First-principles data

crystal & case & functional & remark & log10 of the uptake rate on oxidised Co over that on SiO2 (250 °C) \\
\hline
wurtzite CoO(0001) with 5.7 bridging OH per nm² (a model of cobalt's native oxide) versus amorphous SiO2 with 4.1 OH per nm² & initial uptake of MoCl5 after the inhibitor acetic acid (100 Pa; a layer with a one-molecule gap in each cell wherever it stays), precursor at 10 Pa & transition-state theory on HSE06-D3(BJ)//r2SCAN+rVV10 (no better than guessing on published processes) & r2SCAN+rVV10 missed its lab check on sticking probabilities; first steps on ideal surfaces, not a film's selectivity; one patch of a glass that a learned potential made; the slab has a lower form; this approach missed its lab check on selectivity; uptake on oxidised Co is rough & 3.2 \\